Computed values

hybrid DFT (HSE06) run on Ba2CaS3 (Immm), on the lattice of Ba2SrS3 finished: theoretical band-gap energy = 3.2 eV